DFT results

Calculations on Zr2In2Si3Te (Pmmm) with r²SCAN+rVV10 yield a volume per atom of 21.0 Å³/atom.
Calculations on Li15CuNb2O15 (C2/m, no. 12) with r²SCAN yield a formation energy from the elements of -2.12 eV atom⁻¹.
With r²SCAN, we obtain for Sr4La2Bi2Mg3NiTa4O24 (P-1) (remark: the magnetic order is undecided) a largest atomic magnetic moment of 1.66 μB, a volume magnetization μ0M of 0.05 T and an energy by which FM order is favored over the best competing order of -0.2 meV per magnetic atom.
Calculations on Ti5Ta2Si2N10 (P-3m1, no. 164) (spin-restricted) with r²SCAN yield a formation energy from the elements of -1.53 eV atom⁻¹.
With r²SCAN+rVV10, we obtain for OsTeS (P2_13, no. 198) a magnetization M of 0.00 μB per atom.
Calculations on Sr12GdBi10Cu12ScS36 (Pm) with r²SCAN yield a formation energy from the elements of -1.19 eV atom⁻¹.
With r²SCAN+rVV10, we obtain for Bi3Ga5O12 (Ia-3d, no. 230) a bulk modulus B0 of 169 GPa.
Calculations on the (10-5) surface of Zr19Te20 (Pm, no. 6) with r²SCAN yield a surface formation energy of 1.00 J/m2.